Calculated properties

Crystal; Symmetry; System; Theory; Conduction-band effective mass [m_e]
rhombohedral H6SeSBr2; R3m; biaxial ε_∥ = +1%, (0001) plane; HSE06+D3; 0.34